Computed values

Task: estimate the ωB97M-V/SMD//B3LYP-D4 with no outer waters result for [Co(CH5N)(H2O)5]²⁺ dissolved in water (octahedral, quartet, ligand bound by 1 amine N; ligand, in any protonation state: methylamine).
Answer: WBI(Co–N_amine) 0.23, smallest Wiberg bond order among the Co–OH2 bonds 0.14 and Co–H₂O Wiberg bond order (highest value) 0.15